| Formula | System | Functional | Remark | Initial-state O 1s binding-energy shift (relative to its element's mean in the defect-free film) [eV] | Initial-state O 1s binding-energy shift (relative to the same atom without the defect) [eV] |
|---|---|---|---|---|---|
| low-density a-InGaZnO4 (ρ = 5.24 g/cm³) | O atom (bonded to 2 In, 1 Ga and 1 Zn; 3.28 Å from the defect) at an O vacancy holding one H (charge +1; as H on metal; the missing O was bonded to 2 In and 1 Ga; nearest metals In at 2.0 Å, Ga at 2.0 Å, In at 2.1 Å, Ga at 3.0 Å and In at 3.5 Å) | r²SCAN | not checked against measurements; a learned potential made the glass; without the cell's charged background, about 0.2 eV higher per unit of positive charge; with the core hole its sign may differ | -0.26 | 0.00 |